Simulation summary

gas-phase reaction Al(C2H5)2I → Al(C2H5)2 + I | ωB97M(2)//PBE0-D3(BJ) (remark: not checked against measurements) | 298 K enthalpy of reaction: 369.1 kJ mol⁻¹
reaction Rh(cod)Cp(g) + 13 O2(g) → Rh(s) + 13 CO2(g) + 17/2 H2(g), cod: 1,5-cyclooctadiene | ωB97M-V with measured sublimation enthalpies (remark: this method missed its lab check) | Δ_rH(298 K): -54.08 eV
diamond cubic Si (Fd-3m), palladium substitutional neighboring the hydrogen interstitial, charge -1, C1 but nearly Cs symmetry, local vibrational mode: the only one, mainly a stretch of Pd-H | PBEsol at r²SCAN's lattice (remark: the structure may be metastable in r2SCAN; the ground state's spin is unsure) | ω_harm (64-site cell, 1 k-point): 1766 cm^-1
amorphous Al2O3 with 7.2 OH/nm², reaction O-H* + Mo(PhEt)2 → O-Mo(PhEt)(PhEt·H)* (Mo(PhEt)2 = bis(ethylbenzene)molybdenum) at a full inhibitor layer of acetic acid (bound by AcOH + OH* → C2H3O2* + H2O; 5.4 per nm²), 1.11 nm² surface unit cell | optB88-vdW//r²SCAN+rVV10 (remark: not checked against measurements; a spectator ligand has slipped on or left its metal; one patch of a glass that a learned potential made; the reference layer relaxed to a lower form; the slab has a lower form) | final-state energy with products adsorbed, relative to reactants at infinite separation: 1.98 eV
MoOI adsorbed on tetragonal MoSi2(110) with mixed Mo/Si termination | rev-vdW-DF2 | closest Mo(ads)–Si(surf) contact: 2.37 Å | shortest bond from adsorbate Mo to surface Mo: 2.84 Å | closest I(ads)–Mo(surf) contact: 2.91 Å | closest O(ads)–Mo(surf) contact: 2.07 Å | intramolecular Mo–I bond length of the adsorbed species: 2.74 Å | intramolecular Mo–O bond length of the adsorbed species: 1.80 Å
the reactant complex of the gas-phase oxidative addition RhCl(CO) + SiH2Cl2 → Rh(SiH2Cl)Cl2(CO), triplet | ωB97X-D3(BJ) | silicon–chlorine distance for the bond that the reaction cleaves: 2.06 Å | Mayer bond order of the Si–Cl bond broken in the reaction: 1.06 | Rh–Si distance (bond formed in the reaction): 3.22 Å | Rh–Si Mayer BO (bond made in the reaction): 0.03 | Rh–Cl distance (bond formed in the reaction): 2.76 Å | Rh–Cl Mayer BO (bond made in the reaction): 0.22
one Ne atom on free-standing graphene with a ten-atom hole (two fused rings) whose 8 rim atoms each carry one H, in its physisorption well | r²SCAN+rVV10 | guest–midplane distance: 1.72 Å | off-center distance from the middle of the defect, parallel to the surface: 0.04 Å | Ne Bader charge: -0.01 e | minimum guest-to-sheet neon–hydrogen distance r_min: 2.76 Å | minimum guest-to-sheet neon–carbon distance r_min: 3.55 Å | maximum displacement of the membrane atoms: 0.07 Å
Hf(NEtMe)4 adsorbed on hydroxylated bixbyite Y2O3(111), with 3.1 bridging OH per nm², adsorbed without dissociation, 0.52/nm² | rev-vdW-DF2//r²SCAN+rVV10 (remark: not checked against measurements; at best metastable, as a reacted form is lower in r2SCAN+rVV10; a bond of the surface opens) | adsorption energy E_ads (negative = exothermic): -1.65 eV
gas-phase reaction RhCp(cod) + H2 → RhH(cod) + CpH, cod: 1,5-cyclooctadiene | PBE0-D3(BJ) (remark: not checked against measurements; the saddle lies below the separated products; oxidative addition wasn't searched) | Δ‡H (one step, 298 K, from separated reactants): 139.7 kJ mol⁻¹ | entropy of the transition state relative to the separated reactants at 298 K and 1 bar, single step: -120 J/(mol K)
a-In–Ga–Zn–O with cation ratio In:Ga:Zn = 1:3:2, In atom (neighbours O at 2.09, 2.10, 2.16, 2.19 and 2.23 Å; nearest metal Ga at 3.16 Å; 2.49 Å from the defect) at an O vacancy (charge +1; the missing O was bonded to 3 In and 1 Ga; nearest metals Ga at 1.8 Å, In at 2.4 Å, In at 2.5 Å, In at 2.6 Å and Zn at 3.0 Å) | LAK on r²SCAN geometries (remark: not checked against measurements; a learned potential made the glass; the isotropic part lacks core polarization; this form is never the stable one in HSE06) | isotropic ¹¹⁵In HFCC: 70.0 MHz | weakest principal hyperfine coupling to the indium-115 nucleus: 66.0 MHz | intermediate-magnitude principal value of the ¹¹⁵In hyperfine tensor: 67.0 MHz | principal hyperfine parameter A_ii of ¹¹⁵In (largest in magnitude): 77.0 MHz
an O vacancy with added N near the interface of amorphous HfO2 on amorphous In2O3, 2.4 Å into the amorphous In2O3 from interface 1 | HSE06 hybrid DFT (remark: one site in one model) | total spin magnetic moment (q = 0): 1 μB | nearest-neighbor distance of the N atom, to In, charge state 0: 2.16 Å | atomic charge of N in the intrinsic atomic orbital basis, charge state 0: -0.72 e | Hirshfeld spin on the main spin-bearing atom, N, q = 0: 0.70 μB
Pd + Hf system (two neutral atoms in free space), lowest-energy state found, zero impact parameter, as a function of c.m. collision energy | scalar-relativistic MP2 (remark: not checked against measurements) | minimum internuclear distance at a collision energy of 300 eV: 0.940 Å | minimum internuclear distance at a collision energy of 1000 eV: 0.716 Å | minimum internuclear distance at a collision energy of 3000 eV: 0.529 Å
solid Hf(C9H13)(C5H5)Cl2 (C9H13 has SMILES CCCCc1ccc[cH-]1), molecular crystal, space group Pna21, 4 formula units per primitive cell, hypothetical packing copied from the Zr analogue | rev-vdW-DF2 (remark: this method missed its lab check on differences between like compounds; this functional's sublimation energies depend on the pseudopotentials) | static-lattice sublimation energy: 130.5 kJ mol⁻¹ | latent heat of sublimation at 298 K, estimated by subtracting 2RT from the static energy: 125.5 kJ mol⁻¹ | rigid-molecule static sublimation energy (in-crystal molecular geometry): 135.9 kJ mol⁻¹ | energy change on relaxing an isolated molecule from its crystal geometry: -5.4 kJ mol⁻¹
decomposition of surface-bound CH2CCHC to surface-bound CHCCHC and hydrogen adatom on Ni(111) | harmonic transition-state theory on r²SCAN+rVV10//rev-vdW-DF2 (remark: the same calculation in rev-vdW-DF2 missed its lab check on barriers) | 200 °C forward rate constant, log10(k/s⁻¹): 8.9 | 300 °C forward rate constant, log10(k/s⁻¹): 9.6 | 400 °C forward rate constant, log10(k/s⁻¹): 10.1 | log10 of the reverse rate coefficient in s⁻¹ per surface site at 300 °C, for unit coverages of the reacting species: 6.0
quartz (SiO2) (P3_221), carbon replacing oxygen, charge state -2 | r2SCAN meta-GGA | Bader charge of one Si atom 4.5 Å from the defect center: 3.17 e
β-Ga2O3 (C2/m), tellurium replacing oxygen, O site surrounded by 3 Ga atoms averaging 1.91 Å away, m_tot(q = +1) = 1 μB, m_tot(q = 0) = 0 μB | DD-r²SCAN (remark: one charge is never the lowest (negative U); such values missed their lab check) | relaxation energy in charge state +1, from the equilibrium geometry of charge state 0: 1.01 eV | Huang–Rhys S of the final charge state +1 after a vertical transition at the geometry of charge state 0: 39 | effective phonon energy ħΩ in charge state +1, along the +1/0 configuration coordinate: 20 meV | relaxation energy in charge state 0, from the equilibrium geometry of charge state +1: 1.11 eV | Huang–Rhys S of the final charge state 0 after a vertical transition at the geometry of charge state +1: 40 | effective phonon energy ħΩ in charge state 0, along the +1/0 configuration coordinate: 22 meV
ligand-exchange reaction [Cu(C2H7NO)(H2O)2]⁺ + C2H7NO → [Cu(C2H7NO)2]⁺ + 2 H2O in aqueous solution, ligand, in any protonation state: ethanolamine | ωB97M-V/SMD//B3LYP-D4 with no outer waters (remark: this method missed its lab check; the method's mean absolute error on like measurements is 8.1 log units) | log K for binding at 25 °C: 8.1 | standard Gibbs energy of reaction (Δ_rG°) at 25 °C: -46.0 kJ mol⁻¹
surface reaction BBB* → B2* + B* on the Ni-terminated δ-Ni2Si(100) surface (axes b < a < c) | RPBE//rev-vdW-DF2 (remark: not checked against measurements) | ΔE of reaction with adsorbates at infinite separation: 0.60 eV
gas-phase reaction Si3H8 → SiH3SiHSiH3 + H | r²SCAN-D4//PBE0-D3(BJ) (remark: not checked against measurements) | 298 K enthalpy of reaction: 343.6 kJ mol⁻¹
2H-WS2 (P63/mmc), Ti on W's site, 2H polytype, at the measured lattice, charge -2, atom: W with 6 S at 2.40 Å, 3.2 Å from the defect | PBEsol ΔSCF on r²SCAN geometries (remark: such values missed their lab check, which had only other elements) | W 4f core-level shift relative to the perfect crystal: -1.00 eV
amorphous indium gallium oxide with an atomic In:Ga ratio of 1:1, In atom (neighbours O at 2.11, 2.17, 2.20, 2.22, 2.22 and 2.22 Å; nearest metal Ga at 3.02 Å; 5.08 Å from the defect) at an O vacancy (charge +1; the missing O was bonded to 1 In and 2 Ga; nearest metals Ga at 1.8 Å, Ga at 1.9 Å, In at 2.3 Å, In at 3.5 Å and Ga at 3.6 Å) | r2SCAN meta-GGA (remark: not checked against measurements; a learned potential made the glass; this method's Ga and In couplings were 30 to 70% too small in two measured radicals; the isotropic part lacks core polarization; this form is never the stable one in HSE06) | isotropic ¹¹⁵In HFCC: 53.2 MHz | weakest principal hyperfine coupling to the indium-115 nucleus: 51.1 MHz | intermediate-magnitude principal value of the ¹¹⁵In hyperfine tensor: 51.3 MHz | principal hyperfine parameter A_ii of ¹¹⁵In (largest in magnitude): 57.2 MHz
cubic AlSb, beryllium replacing aluminum, charge state -1 | HSE06 hybrid DFT | radial distance R of the 4 nearest Sb atoms from Be: 2.49 Å | stretching force constant between beryllium and each of its 4 nearest antimony atoms: 3.4 eV/Å²
Cl-for-Ni substitution at the coincidence-type interphase boundary between (110)-oriented NiAl and (0001)-oriented Ru, most stable solute site, one solute atom every 0.93 nm², 8:15 match of surface cells, rotated 30°, Ru strained -0.2% and -2.2% in-plane | r2SCAN meta-GGA (remark: an idealized interface, with no sites tried inside the Ru) | nearest Ru neighbor distance of the Cl solute: 2.33 Å | nearest Al neighbor distance of the Cl solute: 2.55 Å | nearest Ni neighbor distance of the Cl solute: 2.57 Å | net Bader charge of the Cl solute: -0.92 e | Voronoi volume V_V of solute Cl: 14.3 Å^3
gaseous SeCl(NEtMe), name: chloro(ethylmethylamido)selenium | PBE0-D3(BJ)//ωB97X-D3(BJ) (remark: not checked against measurements; the ion is at best metastable) | adiabatic ionization energy (AIE): 7.90 eV
a-In–Ga–Zn–O with cation ratio In:Ga:Zn = 1:1:2, O atom (neighbours Zn at 1.96 Å (which has 4 O), In at 2.17 Å (4 O), In at 2.18 Å (6 O), In at 2.22 Å (5 O); 2.86 Å from the defect) at an O vacancy holding one H (charge +1; as H on metal; the missing O was bonded to 2 In and 2 Zn; nearest metals Zn at 1.9 Å, In at 2.1 Å, In at 2.5 Å, Zn at 3.0 Å and Ga at 3.4 Å) | LAK on r²SCAN geometries (remark: such values missed their lab check; a learned potential made the glass) | ¹⁷O quadrupolar coupling constant C_Q: 1.67 MHz | quadrupolar asymmetry: 0.61
the gas-phase dissociative ionization e⁻ + Bi(vinyl)2 → Bi(vinyl)⁺ + C2H3 + 2 e⁻ | B2GP-PLYP-D3(BJ)//ωB97X-D3(BJ) (remark: not checked against measurements) | thermodynamic threshold (T = 0 K): 9.58 eV
bixbyite In2O3 (Ia-3), Be on In's site, on the In site with 6 O neighbours at a mean 2.19 Å, net spin 2 μB at charge +1 and 1 μB at charge 0 | HISS (remark: the same atoms are lower as another defect; such values missed their lab check) | emission linewidth at 0 K for electron capture by the +1 charge state: 0.50 eV
loss of one H atom from adsorbed CH3CCH to the surface, forming CH3CC* and H*, on Si-terminated TaSi2(10-12) | optB88-vdW//rev-vdW-DF2 (remark: not checked against measurements) | ΔE of reaction with adsorbates at infinite separation: -0.06 eV
BN* dissociation to B* and N* on the Al-terminated Al3Ta(110) surface | harmonic transition-state theory on r²SCAN+rVV10//rev-vdW-DF2 (remark: the same calculation in rev-vdW-DF2 missed its lab check on barriers) | 200 °C forward rate constant, log10(k/s⁻¹): -8.8 | 300 °C forward rate constant, log10(k/s⁻¹): -5.0 | 400 °C forward rate constant, log10(k/s⁻¹): -2.3 | log10 of the reverse rate coefficient in s⁻¹ per surface site at 300 °C, for unit coverages of the reacting species: 8.8
Be + Cl system (two neutral atoms in free space), lowest-energy state found, zero impact parameter, as a function of c.m. collision energy | scalar-relativistic CCSD(T) (remark: not checked against measurements) | minimum internuclear distance at a collision energy of 1 eV: 1.322 Å | minimum internuclear distance at a collision energy of 3 eV: 1.264 Å | minimum internuclear distance at a collision energy of 10 eV: 1.133 Å | minimum internuclear distance at a collision energy of 30 eV: 0.943 Å | minimum internuclear distance at a collision energy of 100 eV: 0.659 Å | minimum internuclear distance at a collision energy of 300 eV: 0.4415 Å
cleavage of the Si–N bond of the silicon nitride cluster model Si(NHSiH3)3-NH2 by HCl in aqueous solution, with 3 extra water molecules treated explicitly, 1 mol L⁻¹ preassembled etchant, via an associative pathway | PBE0-D3(BJ)/SMD//B3LYP-D4 (remark: this method missed its lab check; the change with temperature is unreliable; ωB97M-V's Si-N barriers are far below those from measured etch rates) | per-bond log10 TST rate (rate in s⁻¹) for 1 M preassociated etchant at T = 80 °C: 3.2
Mg-doped wurtzite ZnO with Mg on 50% of cation sites, (0001) growth plane, +2% biaxial strain, disorder represented by a single quasi-random Zn24Mg24O48 supercell | r2SCAN meta-GGA (remark: the same calculation in r2SCAN+rVV10 missed its lab check) | high-frequency relative permittivity ε_∞ perpendicular to c: 3.40 | high-frequency dielectric constant parallel to the c axis: 3.46